Q: What does DFT (r2SCAN) give for orthorhombic La2PtAgGe4 (space group Amm2, No. 38)?
A: The 4d-projected electron count per Ag site in the occupied bands is 9.7, the occupied Ag 4d band centre relative to EF is -5.77 eV, the 4s-projected electron count per Ge site in the occupied bands is 1.4, the occupied Ge 4s band centre relative to EF is -8.80 eV, the 4p-projected electron count per Ge site in the occupied bands is 2.8 and the occupied Ge 4p band centre relative to EF is -3.23 eV.

Task: estimate the DFT (r2SCAN) result for Fe2NiSi (space group I4/mmm).
Answer: 3d-projected electron count per Fe site in the occupied bands 6.8, occupied Fe 3d band centre relative to EF -2.80 eV, 3d-projected electron count per Ni site in the occupied bands 8.9, occupied Ni 3d band centre relative to EF -2.35 eV, 3p-projected electron count per Si site in the occupied bands 3.2 and occupied Si 3p band centre relative to EF -4.77 eV

Task: estimate the DFT (r2SCAN) result for monoclinic MgZr4(PO4)6 (space group Pc, No. 7).
Answer: 4d-projected electron count per Zr site in the occupied bands 1.7, centre of gravity of the occupied Zr 4d states with respect to the top of the valence band -3.84 eV, 3p-projected electron count per P site in the occupied bands 1.0, centre of gravity of the occupied P 3p states with respect to the top of the valence band -5.01 eV, 2p-projected electron count per O site in the occupied bands 5.0 and centre of gravity of the occupied O 2p states with respect to the top of the valence band -2.70 eV

Q: What does r²SCAN+rVV10 give for orthorhombic BaSrSnSe4 (space group Ama2, No. 40)?
A: The 5p-projected electron count per Ba site in the occupied bands is 6.0, the centre of gravity of the occupied Ba 5p states with respect to the top of the valence band is -11.94 eV, the 5s-projected electron count per Sn site in the occupied bands is 1.2, the centre of gravity of the occupied Sn 5s states with respect to the top of the valence band is -7.49 eV, the 5p-projected electron count per Sn site in the occupied bands is 2.1 and the 4p-projected electron count per Se site in the occupied bands is 5.0.

Q: What does r²SCAN+rVV10 give for RhSeF (space group P3m1)?
A: The 4d-projected electron count per Rh site in the occupied bands is 7.8, the centre of gravity of the occupied Rh 4d states with respect to the top of the valence band is -2.19 eV, the 4p-projected electron count per Se site in the occupied bands is 3.9, the centre of gravity of the occupied Se 4p states with respect to the top of the valence band is -3.77 eV, the 2p-projected electron count per F site in the occupied bands is 5.6 and the centre of gravity of the occupied F 2p states with respect to the top of the valence band is -4.85 eV.

Task: estimate the DFT (r2SCAN) result for tetragonal LaIn5Al (space group P4/mmm, No. 123).
Answer: 5d-projected electron count per La site in the occupied bands 2.4, occupied La 5d band centre relative to EF -2.58 eV, 4f-projected electron count per La site in the occupied bands 0.2, occupied La 4f band centre relative to EF -1.09 eV, 5s-projected electron count per In site in the occupied bands 1.2 and occupied In 5s band centre relative to EF -5.16 eV

Q: What does r²SCAN+rVV10 give for triclinic C18H14N4O2 (space group P-1, No. 2)?
A: The 2p-projected electron count per C site in the occupied bands is 2.7, the centre of gravity of the occupied C 2p states with respect to the top of the valence band is -4.83 eV, the 1s-projected electron count per H site in the occupied bands is 0.7, the centre of gravity of the occupied H 1s states with respect to the top of the valence band is -5.90 eV, the 2p-projected electron count per O site in the occupied bands is 4.6 and the centre of gravity of the occupied O 2p states with respect to the top of the valence band is -2.88 eV.

Q: What does DFT (r2SCAN) give for orthorhombic La4PdN2 (space group Cmcm, No. 63)?
A: The 2p-projected electron count per N site in the occupied bands is 3.9 and the occupied N 2p band centre relative to EF is -2.86 eV.

Task: estimate the DFT (r2SCAN) result for monoclinic LaRuZn11 (space group C2/m, No. 12).
Answer: 3d-projected electron count per Zn site in the occupied bands 10 and occupied Zn 3d band centre relative to EF -7.57 eV

Q: What does DFT (r2SCAN) give for γ-Na2B4O7 (space group P-1)?
A: The 2p-projected electron count per B site in the occupied bands is 1.1, the centre of gravity of the occupied B 2p states with respect to the top of the valence band is -5.35 eV, the 2p-projected electron count per O site in the occupied bands is 5.0 and the centre of gravity of the occupied O 2p states with respect to the top of the valence band is -3.15 eV.

Task: estimate the DFT (r2SCAN) result for Ca2Bi2O2Se3 (space group C2/m).
Answer: 6s-projected electron count per Bi site in the occupied bands 1.8, centre of gravity of the occupied Bi 6s states with respect to the top of the valence band -10.23 eV, 6p-projected electron count per Bi site in the occupied bands 1.8, centre of gravity of the occupied Bi 6p states with respect to the top of the valence band -4.07 eV, 2p-projected electron count per O site in the occupied bands 5.2 and centre of gravity of the occupied O 2p states with respect to the top of the valence band -3.53 eV

Q: What does r²SCAN+rVV10 give for orthorhombic ordered Ba2.5Sr0.5As2 (space group Immm, No. 71)?
A: The 5p-projected electron count per Ba site in the occupied bands is 6.0, the occupied Ba 5p band centre relative to EF is -13.88 eV, the 4s-projected electron count per As site in the occupied bands is 1.8, the occupied As 4s band centre relative to EF is -9.41 eV, the 4p-projected electron count per As site in the occupied bands is 5.0 and the occupied As 4p band centre relative to EF is -1.46 eV.